Simulation summary

compound	space group	method	energy of formation [eV per atom]
strontium molybdenum oxide Sr2MoO4	#139	r2SCAN+U	-2.8